Simulation summary

Calculations on a dilute Zn solute in rhombohedral Mo3N2 [R-3m, rhombohedral] with DFT-r2SCAN yield a Zn solution enthalpy of 0.99 eV, a solution energy of Zn referenced to its chemical potential at saturation of 1.15 eV and a ΔV per Zn atom of -0.8 Å^3. With HSE06+D3, we obtain for rhombohedral CdC2S2O6F6 [R-3, rhombohedral] a formation energy of -1.52 eV/atom. With DFT-r2SCAN, we obtain for La2Rh4In3 [Cmce] a total magnetic moment per atom of 0.00 Bohr magnetons per atom. Calculations on tetragonal MgRhSn4 [I4/mcm, tetragonal] with r²SCAN+rVV10 yield an elastic shear modulus of 26 GPa and a modulus of elasticity in tension of 69 GPa. With DFT-r2SCAN, we obtain for the (110) surface of TaNb2W2 [I4/mmm] an adsorption energy of intact H2 (r²SCAN) of -0.22 eV. With DFT-r2SCAN, we obtain for rhombohedral RbCd4As3 [R-3m, rhombohedral] a bulk modulus B of 39 GPa. Calculations on the (210) surface of Zn5TeSe4 [I-4] with DFT-r2SCAN yield a γ_surf of 0.39 J m⁻². With DFT-r2SCAN, we obtain for orthorhombic FeHf15N8 [Imm2, orthorhombic] a maximum local magnetic moment of 2.90 μ_B, a saturation magnetization of 0.00 T, an unsigned degree of spin polarisation at EF of 0.00 % and a ferromagnetic stabilization energy relative to the lowest competing magnetic order of -14 meV per magnetic atom. Calculations on triclinic Bi8Sb7PO32 [P-1, triclinic] with DFT-r2SCAN yield a mass per unit volume of 8.32 g cm⁻³, an E_compound − E_competing phases of 75 meV atom⁻¹ and a cohesion energy of 4.19 eV/atom. With DFT-PBEsol, we obtain for RuPt8Ga7Sn8 [F-43m] a mass per unit volume of 10.91 g cm⁻³, an E_compound − E_competing phases of 83 meV atom⁻¹ and a density of states at the Fermi level of 0.41 per eV per atom. With r²SCAN+rVV10, against HSE06's band edges, we obtain for a P-on-Se substitution in trigonal Zn5Te4Se [P3m1, trigonal] a donor ionization energy ΔED from the conduction band edge of 1.41 eV, an acceptor level above the VBM of 0.10 eV and an ionization energy of the deepest defect level, measured from the nearer band edge of 0.10 eV. With DFT-r2SCAN, we obtain for MoMnB2 [Amm2] a crystal elongation from the Wulff construction of 1.02, an equilibrium morphology flatness of 1, a fraction of the Wulff shape covered by the predominant {hkl} family of 50 %, an average surface energy of the equilibrium crystal shape of 2.82 J m⁻², a formation energy of a 5-nanometer particle of -0.272 eV/atom and a Wulff crystal sphericity of 0.93. Calculations on orthorhombic Mg2Co5B4 [Pbam, orthorhombic] with DFT-r2SCAN yield a maximum local magnetic moment of 1.11 μ_B, a saturation magnetization of 0.40 T, an unsigned degree of spin polarisation at EF of 46 % and a ferromagnetic stabilization energy relative to the lowest competing magnetic order of 18 meV per magnetic atom. With r²SCAN+rVV10, we obtain for monoclinic Ca2Sb2S5 [P21/c, monoclinic] a bulk modulus B of 38 GPa. With DFT-r2SCAN, we obtain for orthorhombic Er2GaS [Cmcm, orthorhombic] a formation energy of -1.52 eV/atom. With DFT-r2SCAN, we obtain for the (01-18) rhombohedral Ba3LaO4 surface [R-3m, rhombohedral] a WF of 2.39 eV. Calculations on a dilute Pt solute in orthorhombic W15PtC16 [Fmm2, orthorhombic] with DFT-r2SCAN yield a solution energy E_sol of the solute of 3.06 eV, a dopant solution enthalpy ΔH_sol at the solid solubility limit of 3.40 eV, a solute misfit volume ΔV of 0.8 Å^3 and a binding energy E_bind between a dopant atom and a vacancy of 1.25 eV. With DFT-r2SCAN, we obtain for tetragonal HgZnSiS4 [I-4, tetragonal] a mass per unit volume of 4.42 g cm⁻³, an E_compound − E_competing phases of 7 meV atom⁻¹ and a cohesion energy of 3.30 eV/atom. With DFT-r2SCAN, we obtain for Lu7Ru2S2 [Imm2] a formation energy of -0.98 eV/atom. With DFT-PBEsol, we obtain for tetragonal CaTi2Rh3 [P4/mmm, tetragonal] a total magnetic moment per atom of 0.00 Bohr magnetons per atom. With DFT-r2SCAN, we obtain for monoclinic CaY2BeO5 [P21/c, monoclinic] a formation energy of -3.43 eV/atom. Calculations on hexagonal Mn3Fe2Ge3 [P63/mcm, hexagonal] with DFT-r2SCAN yield a total magnetic moment per atom of 1.82 Bohr magnetons per atom. Calculations on the (001) tetragonal HfNi2Si3 surface [I4/mmm, tetragonal] (slab: large) with RPBE yield a H adsorption energy (RPBE) of -0.456 eV. Calculations on the (221) tetragonal Pt2CuAl surface [P4/mmm, tetragonal] with DFT-r2SCAN yield a γ_surf of 1.94 J m⁻².